Calculated properties

PBEsol gives a (11$\bar{2}$0) slab of In$_{4}$NP$_{2}$As (R3m) (4.0 Å film) an average nearest-neighbor distance of 2.343 Å, a film thickness (nucleus to nucleus) of 3.061 Å and a shortest interatomic contact of 2.057 Å.

LDA predicts that Co substituting for Al in Sc3InAlN5 (R3m) (1 in 4) has a lattice parameter along the a axis of 3.123 Å, a length of lattice vector c of 37.49 Å, an average bond length at the dopant site (6 nearest neighbors) of 2.097 Å and a ΔV/V (per-atom volumes) of -0.901 %.

PW91 gives the (010) surface of ZrNiSi2 (Pmn21) (17.2 Å film) (remark: doubtful: it includes the strain energy of another functional's geometry) a surface energy γ of 2.00 J/m².

PBEsol+D3(BJ) gives SrCaMg$_{4}$ (P6$_{3}$mc) (remark: doubtful: it includes the strain energy of another functional's geometry) a formation energy from the elements of -0.10 eV per atom.

PET-OMat-S (machine-learned potential) gives the neutral Ga vacancy (V$_{Ga}$) (next to 3 N) in Ga$_{3}$AlN$_{3}$As (P3m1) (32-atom cell, from the pure elements) an E$_{f}$ of 0.20 eV.

LDA gives WIrO$_{4}$ (P$\bar{4}$2$_{1}$m) a N(E) within ~0.4 eV of E$_{F}$ of 0.462 states/eV per atom.

LDA gives neutral antisite Se on the S sublattice (Se$_{S}$) in a sheet of WSSe (under -1% of biaxial strain in its plane, 36-atom cell, from the pure elements) (remark: doubtful: it includes the strain energy of another functional's geometry) an E$_{f}$ of 0.57 eV.

HSE06 gives a sheet of Sn4SO3 (remark: doubtful) an ionization energy of 5.66 eV.